cadmium(II) sulfide (P3m1, no. 156)
functional: hybrid DFT (HSE06)
calculated smallest valence-to-conduction band gap at the same k-point: 2.158 eV
experiment: CdS (hexagonal, P63mc): band gap = 2.42 eV

MgCd4Zn3Te8 (P3m1)
functional: SCAN
calculated smallest valence-to-conduction band gap at the same k-point: 1.007 eV

scandium tantalate (Cmmm, no. 65)
functional: B3LYP
calculated smallest valence-to-conduction band gap at the same k-point: 4.133 eV

FePSe (P21/c), +1.5% uniaxial strain along [001]
functional: hybrid DFT (HSE06)
calculated smallest valence-to-conduction band gap at the same k-point: 1.328 eV
hole effective mass m$_h$* harmonically averaged over directions: 1.204 m0
strain energy E$_s$: 3.473 meV atom⁻¹
tension-positive uniaxial stress: 5.309 GPa

silver aluminum oxide (P6$_3$/mmc, no. 194), +4.5% shear strain between [0001] and [11-20]
functional: r2SCAN0
calculated smallest valence-to-conduction band gap at the same k-point: 5.287 eV

SbAlCl$_6$ (C2/m, no. 12), +1% biaxial strain in the (010) plane, other dimensions held
functional: r2SCAN50
calculated smallest valence-to-conduction band gap at the same k-point: 7.160 eV

Pb$_3$Zn$_3$S$_2$Se$_4$ (Cm, no. 8)
functional: r2SCANh
calculated smallest valence-to-conduction band gap at the same k-point: 1.875 eV

C$_4$OS$_5$ (Pc, no. 7), at 2 GPa
functional: r2SCAN+D4
calculated smallest valence-to-conduction band gap at the same k-point: 1.677 eV

cubic perovskite strontium metasilicate, -0.5% biaxial strain in the (001) plane
functional: hybrid DFT (HSE06)
calculated smallest valence-to-conduction band gap at the same k-point: 5.529 eV
strain energy E$_s$: 0.639 meV atom⁻¹
mean in-plane normal stress in the tension-positive convention: -1.870 GPa

C$_8$H$_6$I$_4$ (P-1, no. 2), at 6 GPa
functional: HSE06+D3(BJ)
calculated smallest valence-to-conduction band gap at the same k-point: 3.107 eV
hole effective mass m$_h$* harmonically averaged over directions: 0.719 m0

Be2AsN3 (Cmc21), on the lattice of Be2PN3
functional: MVS
calculated smallest valence-to-conduction band gap at the same k-point: 4.922 eV

dicalcium aluminate (Immm, no. 71), on the lattice of Sr2Al2O5
functional: DFT (r2SCAN)
calculated smallest valence-to-conduction band gap at the same k-point: 2.704 eV